Calculated properties

1. ScHfAs2 (space group R-3m): DFT-r2SCAN band centre from the Fermi level (filled shells, As 4p) -3.84 eV
2. C2SiSnTi4 (space group No. 187): DFT-r2SCAN band centre from the Fermi level (filled shells, Si 3p) -3.13 eV, electrons per atom (filled shells, C 2p) 3.4, band centre from the Fermi level (filled shells, C 2p) -3.67 eV
3. Ni3S4Sn (space group No. 5): DFT-r2SCAN band centre from the Fermi level (filled shells, S 3p) -4.82 eV
4. CHfScSn (space group No. 164): DFT-r2SCAN band centre from the Fermi level (filled shells, Sn 5p) -2.94 eV, electrons per atom (filled shells, C 2p) 3.4, band centre from the Fermi level (filled shells, C 2p) -3.03 eV
5. Ag6Cl12Np (space group No. 148): r2SCAN+U band centre from the Fermi level (filled shells, Cl 3p) -2.90 eV
6. InNiSe3Ti (space group No. 11): DFT-r2SCAN band centre from the Fermi level (filled shells, Ti 3d) -2.51 eV, electrons per atom (filled shells, Se 4p) 4.6, band centre from the Fermi level (filled shells, Se 4p) -3.57 eV
7. AsLa6Sb5 (space group No. 12): r2SCAN+rVV10 band centre from the Fermi level (filled shells, Sb 5p) -1.61 eV, electrons per atom (filled shells, As 4s) 1.5, band centre from the Fermi level (filled shells, As 4s) -9.81 eV, electrons per atom (filled shells, As 4p) 3.9, band centre from the Fermi level (filled shells, As 4p) -1.80 eV
8. Cr8GaS16Zn3 (space group No. 160): DFT-r2SCAN band centre from the Fermi level (filled shells, Cr 3d) -3.61 eV, electrons per atom (filled shells, S 3p) 4.8, band centre from the Fermi level (filled shells, S 3p) -4.62 eV
9. As2BiP3Sc6 (space group No. 12): DFT-r2SCAN band centre from the Fermi level (filled shells, As 4s) -10.64 eV, electrons per atom (filled shells, As 4p) 4.1, band centre from the Fermi level (filled shells, As 4p) -2.56 eV, electrons per atom (filled shells, P 3p) 4.1, band centre from the Fermi level (filled shells, P 3p) -2.87 eV
10. HfSTe (space group No. 12): r2SCAN+rVV10 band centre from the Fermi level (filled shells, S 3p) -3.76 eV
11. Ge2SbTe3Y6 (space group No. 12): r2SCAN+rVV10 band centre from the Fermi level (filled shells, Sb 5s) -9.78 eV, electrons per atom (filled shells, Sb 5p) 3.9, band centre from the Fermi level (filled shells, Sb 5p) -2.80 eV, electrons per atom (filled shells, Te 5s) 1.7, band centre from the Fermi level (filled shells, Te 5s) -12.27 eV, electrons per atom (filled shells, Te 5p) 4.6
12. Bi3La4Se (space group No. 13): r2SCAN+rVV10 band centre from the Fermi level (filled shells, Bi 6p) -2.26 eV, electrons per atom (filled shells, Se 4p) 4.6, band centre from the Fermi level (filled shells, Se 4p) -4.16 eV
13. S2SbSe3Sn6 (space group No. 12): r2SCAN+rVV10 band centre from the Fermi level (filled shells, Sb 5p) -3.01 eV, electrons per atom (filled shells, Se 4p) 4.5, band centre from the Fermi level (filled shells, Se 4p) -3.41 eV, electrons per atom (filled shells, S 3p) 4.6, band centre from the Fermi level (filled shells, S 3p) -3.51 eV
14. BiNb4Se8 (space group No. 44): DFT-r2SCAN band centre from the Fermi level (filled shells, Se 4p) -3.46 eV
15. AsSiTi (space group No. 129): DFT-r2SCAN band centre from the Fermi level (filled shells, As 4p) -2.95 eV
16. As2NiY2 (space group No. 194): DFT-r2SCAN band centre from the Fermi level (filled shells, As 4p) -3.22 eV
17. AsScTeY (space group No. 160): r2SCAN+rVV10 band centre from the Fermi level (filled shells, As 4p) -3.17 eV, electrons per atom (filled shells, Te 5s) 1.7, band centre from the Fermi level (filled shells, Te 5s) -12.03 eV, electrons per atom (filled shells, Te 5p) 4.6, band centre from the Fermi level (filled shells, Te 5p) -3.65 eV
18. La4SnAs2S (space group P2/m): r2SCAN+rVV10 band centre from the Fermi level (filled shells, Sn 5p) -0.95 eV, electrons per atom (filled shells, As 4s) 1.5, band centre from the Fermi level (filled shells, As 4s) -10.05 eV, electrons per atom (filled shells, As 4p) 3.8, band centre from the Fermi level (filled shells, As 4p) -2.12 eV, electrons per atom (filled shells, S 3p) 4.7
19. La6P4Sn (space group No. 63): r2SCAN+rVV10 band centre from the Fermi level (filled shells, Sn 5p) -1.28 eV, electrons per atom (filled shells, P 3p) 3.8, band centre from the Fermi level (filled shells, P 3p) -2.37 eV
20. Mo6S8Yb (space group No. 148): DFT-r2SCAN band centre from the Fermi level (filled shells, S 3p) -3.84 eV
21. Ce3Na5Te8 (space group No. 166): r2SCAN+rVV10 band centre from the Fermi level (filled shells, Te 5p) -1.62 eV
22. GeIrSe4 (space group No. 12): r2SCAN+rVV10 band centre from the Fermi level (filled shells, Se 4p) -2.95 eV
23. As3C3Nb2Ti4 (space group No. 15): DFT-r2SCAN band centre from the Fermi level (filled shells, As 4s) -11.29 eV, electrons per atom (filled shells, As 4p) 3.7, band centre from the Fermi level (filled shells, As 4p) -3.39 eV
24. GaNiS2 (space group No. 115): DFT-r2SCAN band centre from the Fermi level (filled shells, S 3p) -5.09 eV